Simulation summary

Compound	System	Method	Remark	Result
isolated neutral Co–Pd diatomic system	lowest electronic state found, head-on collision, vs. center-of-mass energy	scalar-relativistic MP2	not checked against measurements; less sure, as one determinant describes the pair poorly	closest-approach distance at 3 eV 1.706 Å; closest-approach distance at 10 eV 1.499 Å
isolated neutral Ti–In diatomic system	lowest electronic state found, head-on collision, vs. center-of-mass energy	scalar-relativistic PBE0	not checked against measurements	closest-approach distance at 1 eV 2.089 Å; closest-approach distance at 3 eV 1.943 Å; closest-approach distance at 10 eV 1.690 Å; closest-approach distance at 30 eV 1.407 Å; closest-approach distance at 100 eV 1.100 Å; closest-approach distance at 300 eV 0.836 Å
isolated neutral N–Cl diatomic system	lowest electronic state found, head-on collision, vs. center-of-mass energy	scalar-relativistic LDA	not checked against measurements	closest-approach distance at 1000 eV 0.322 Å; closest-approach distance at 3000 eV 0.1925 Å
an isolated pair of neutral Y and Ba atoms	lowest electronic state found, head-on collision, by centre-of-mass energy	scalar-relativistic LDA	not checked against measurements	closest-approach distance at 1000 eV 0.705 Å; closest-approach distance at 3000 eV 0.502 Å
isolated neutral H–Xe diatomic system	lowest electronic state found, head-on collision, vs. center-of-mass energy	scalar-relativistic MP2	not checked against measurements	closest-approach distance at 1000 eV 0.2114 Å; closest-approach distance at 3000 eV 0.1126 Å
isolated neutral N–Cu diatomic system	lowest electronic state found, head-on collision, vs. center-of-mass energy	scalar-relativistic PBE0	not checked against measurements	closest-approach distance at 1000 eV 0.3699 Å; closest-approach distance at 3000 eV 0.2288 Å
isolated neutral Mo–Ir diatomic system	lowest electronic state found, head-on collision, vs. center-of-mass energy	scalar-relativistic CCSD(T)	not checked against measurements	closest-approach distance at 300 eV 0.952 Å; closest-approach distance at 1000 eV 0.723 Å; closest-approach distance at 3000 eV 0.530 Å
isolated neutral Li–Pt diatomic system	lowest electronic state found, head-on collision, vs. center-of-mass energy	scalar-relativistic MP2	not checked against measurements; lacks spin-orbit coupling, which matters here	closest-approach distance at 1 eV 1.480 Å; closest-approach distance at 3 eV 1.368 Å; closest-approach distance at 10 eV 1.181 Å; closest-approach distance at 30 eV 0.974 Å; closest-approach distance at 100 eV 0.740 Å
an isolated pair of neutral B and Mo atoms	lowest electronic state found, head-on collision, by centre-of-mass energy	scalar-relativistic CCSD(T)	not checked against measurements	closest-approach distance at 1000 eV 0.379 Å; closest-approach distance at 3000 eV 0.236 Å
isolated neutral Be–Ag diatomic system	lowest electronic state found, head-on collision, vs. center-of-mass energy	scalar-relativistic ωB97M-V	not checked against measurements	closest-approach distance at 1000 eV 0.3603 Å; closest-approach distance at 3000 eV 0.2233 Å
isolated neutral F–W diatomic system	lowest electronic state found, head-on collision, vs. center-of-mass energy	scalar-relativistic LDA	not checked against measurements; lacks spin-orbit coupling, which matters here	closest-approach distance at 1 eV 1.366 Å; closest-approach distance at 3 eV 1.328 Å; closest-approach distance at 10 eV 1.235 Å; closest-approach distance at 30 eV 1.092 Å; closest-approach distance at 100 eV 0.886 Å
isolated neutral Ni–Au diatomic system	lowest electronic state found, head-on collision, vs. center-of-mass energy	scalar-relativistic PBE0	not checked against measurements	closest-approach distance at 1000 eV 0.657 Å; closest-approach distance at 3000 eV 0.4828 Å
isolated neutral Pd–Hf diatomic system	lowest electronic state found, head-on collision, vs. center-of-mass energy	scalar-relativistic MP2	not checked against measurements; lacks spin-orbit coupling, which matters here	closest-approach distance at 30 eV 1.390 Å
single gas-phase pair of neutral B atoms	lowest electronic state found, head-on collision, vs. center-of-mass energy	scalar-relativistic PBE0	not checked against measurements	closest-approach distance at 1000 eV 0.1622 Å; closest-approach distance at 3000 eV 0.0777 Å
isolated neutral S–Ag diatomic system	lowest electronic state found, head-on collision, vs. center-of-mass energy	scalar-relativistic r2SCAN	not checked against measurements	closest-approach distance at 1 eV 1.739 Å; closest-approach distance at 3 eV 1.656 Å; closest-approach distance at 10 eV 1.487 Å; closest-approach distance at 30 eV 1.270 Å; closest-approach distance at 100 eV 1.012 Å; closest-approach distance at 300 eV 0.793 Å
an isolated pair of neutral Li and Mo atoms	lowest electronic state found, head-on collision, by centre-of-mass energy	scalar-relativistic r2SCAN	not checked against measurements	closest-approach distance at 1 eV 1.902 Å; closest-approach distance at 3 eV 1.641 Å; closest-approach distance at 10 eV 1.254 Å; closest-approach distance at 30 eV 0.983 Å; closest-approach distance at 100 eV 0.713 Å; closest-approach distance at 300 eV 0.501 Å
isolated neutral N–Os diatomic system	lowest electronic state found, head-on collision, vs. center-of-mass energy	scalar-relativistic Hartree-Fock	not checked against measurements; lacks spin-orbit coupling, which matters here	closest-approach distance at 1 eV 1.466 Å; closest-approach distance at 3 eV 1.366 Å; closest-approach distance at 10 eV 1.222 Å; closest-approach distance at 30 eV 1.057 Å; closest-approach distance at 100 eV 0.854 Å
an isolated pair of neutral P and I atoms	lowest electronic state found, head-on collision, by centre-of-mass energy	scalar-relativistic MP2	not checked against measurements	closest-approach distance at 1000 eV 0.574 Å
isolated neutral Se–Kr diatomic system	lowest electronic state found, head-on collision, vs. center-of-mass energy	scalar-relativistic MP2	not checked against measurements	closest-approach distance at 1 eV 2.502 Å; closest-approach distance at 3 eV 1.984 Å; closest-approach distance at 10 eV 1.677 Å; closest-approach distance at 30 eV 1.411 Å; closest-approach distance at 100 eV 1.112 Å; closest-approach distance at 300 eV 0.846 Å
isolated neutral Lu–Tl diatomic system	lowest electronic state found, head-on collision, vs. center-of-mass energy	scalar-relativistic PBE0	not checked against measurements	closest-approach distance at 300 eV 1.013 Å; closest-approach distance at 1000 eV 0.773 Å; closest-approach distance at 3000 eV 0.585 Å
isolated neutral Ti–Ni diatomic system	lowest electronic state found, head-on collision, vs. center-of-mass energy	scalar-relativistic ωB97M-V	not checked against measurements	closest-approach distance at 1 eV 1.617 Å; closest-approach distance at 3 eV 1.497 Å; closest-approach distance at 10 eV 1.319 Å; closest-approach distance at 30 eV 1.132 Å; closest-approach distance at 100 eV 0.906 Å; closest-approach distance at 300 eV 0.700 Å
isolated neutral Li–K diatomic system	lowest electronic state found, head-on collision, vs. center-of-mass energy	scalar-relativistic Hartree-Fock	not checked against measurements	closest-approach distance at 1000 eV 0.2443 Å; closest-approach distance at 3000 eV 0.1284 Å
isolated neutral Co–Kr diatomic system	lowest electronic state found, head-on collision, vs. center-of-mass energy	scalar-relativistic Hartree-Fock	not checked against measurements	closest-approach distance at 1000 eV 0.578 Å; closest-approach distance at 3000 eV 0.4001 Å
isolated neutral K–Zn diatomic system	lowest electronic state found, head-on collision, vs. center-of-mass energy	scalar-relativistic CCSD(T)	not checked against measurements	closest-approach distance at 1 eV 2.504 Å; closest-approach distance at 3 eV 2.087 Å; closest-approach distance at 10 eV 1.612 Å; closest-approach distance at 30 eV 1.275 Å; closest-approach distance at 100 eV 0.964 Å; closest-approach distance at 300 eV 0.718 Å
an isolated pair of neutral Al and As atoms	lowest electronic state found, head-on collision, by centre-of-mass energy	scalar-relativistic r2SCAN	not checked against measurements	closest-approach distance at 1 eV 1.750 Å; closest-approach distance at 3 eV 1.648 Å; closest-approach distance at 10 eV 1.452 Å; closest-approach distance at 30 eV 1.203 Å; closest-approach distance at 100 eV 0.913 Å; closest-approach distance at 300 eV 0.692 Å
isolated neutral Lu–Bi diatomic system	lowest electronic state found, head-on collision, vs. center-of-mass energy	scalar-relativistic Hartree-Fock	not checked against measurements	closest-approach distance at 300 eV 1.032 Å; closest-approach distance at 1000 eV 0.781 Å; closest-approach distance at 3000 eV 0.589 Å
isolated neutral He–Ca diatomic system	lowest electronic state found, head-on collision, vs. center-of-mass energy	scalar-relativistic r2SCAN	not checked against measurements	closest-approach distance at 1000 eV 0.2021 Å; closest-approach distance at 3000 eV 0.1026 Å
single gas-phase pair of neutral Hf atoms	lowest electronic state found, head-on collision, vs. center-of-mass energy	scalar-relativistic PBE0	not checked against measurements; lacks spin-orbit coupling, which matters here	closest-approach distance at 1 eV 1.912 Å; closest-approach distance at 3 eV 1.822 Å; closest-approach distance at 10 eV 1.647 Å; closest-approach distance at 30 eV 1.443 Å; closest-approach distance at 100 eV 1.191 Å
isolated neutral Ni–Ru diatomic system	lowest electronic state found, head-on collision, vs. center-of-mass energy	scalar-relativistic LDA	not checked against measurements	closest-approach distance at 1000 eV 0.602 Å; closest-approach distance at 3000 eV 0.4288 Å
isolated neutral Cl–V diatomic system	lowest electronic state found, head-on collision, vs. center-of-mass energy	scalar-relativistic LDA	not checked against measurements	closest-approach distance at 1 eV 1.567 Å; closest-approach distance at 3 eV 1.508 Å; closest-approach distance at 10 eV 1.372 Å; closest-approach distance at 30 eV 1.175 Å; closest-approach distance at 100 eV 0.913 Å; closest-approach distance at 300 eV 0.700 Å
an isolated pair of neutral Ca and Nb atoms	lowest electronic state found, head-on collision, by centre-of-mass energy	scalar-relativistic Hartree-Fock	not checked against measurements	closest-approach distance at 1000 eV 0.569 Å; closest-approach distance at 3000 eV 0.3888 Å
isolated neutral Na–La diatomic system	lowest electronic state found, head-on collision, vs. center-of-mass energy	scalar-relativistic ωB97M-V	not checked against measurements	closest-approach distance at 1000 eV 0.524 Å; closest-approach distance at 3000 eV 0.352 Å